Task: estimate the SevenNet-l3i5+D3(BJ) (machine-learned potential) result for H2GaCl5 (space group P1).
Answer: minimum optical phonon frequency ω_min at the Γ point (imaginary modes negative) 44.13 cm⁻¹

Task: estimate the DFT (PBEsol) result for tetragonal LiAgSn2Te2F2 (space group P-4m2).
Answer: average volume per atom 20.8 A^3/atom

Q: What does WC give for tetragonal Ba2TiSnO6 (space group P4/mmm) (applied [001]–[110] shear of +3.6%) (remark: doubtful)?
A: The mh* (harmonic average over directions) is 1.089 m₀.

Task: estimate the PET-OMAD-S (machine-learned potential) result for tetragonal AgCd5 (space group P4/mmm).
Answer: average volume per atom 19.8 A^3/atom